Simulation summary

Compound & Space group & Functional & Calculated band gap [eV] \\
\hline
Sr-La-Pd compound Sr₂LaPd & Cmcm, No. 63 & DFT (r2SCAN) & 0.00 \\
InSnSe3 & P-31m & hybrid DFT (HSE06) & 0.72 \\
silver nickel palladium oxide (Ag₂NiPdO₄) & P2/m, No. 10 & hybrid DFT (HSE06) & 0.74 \\
francium gold sulfide (FrAu₃S₂) & P-3m1, No. 164 & hybrid DFT (HSE06) & 2.70 \\
BF₃ (boron trifluoride) & P2₁/c, No. 14 & hybrid DFT (HSE06) & 10.93 \\
Fr₃BrF₂ & Immm, No. 71 & hybrid DFT (HSE06) & 5.17 \\
Yb-Cu-Ga compound YbCuGa₃ & C2/m, No. 12 & DFT (r2SCAN) & 0.00 \\
Ba-Mg-Pd-Zn compound BaMgPdZn₂ & Imm2, No. 44 & DFT (r2SCAN) & 0.00 \\
Ca₂AsN₃ & Cmce, No. 64 & hybrid DFT (HSE06) & 4.02 \\
potassium lithium oxide (KLiO) & Pnma, No. 62 & DFT (r2SCAN) & 3.30 \\
magnesium vanadium oxide (MgV₂O₄) & P1, No. 1 & hybrid DFT (HSE06) & 2.32 \\
CaVF4 & C2/c & hybrid DFT (HSE06) & 3.58 \\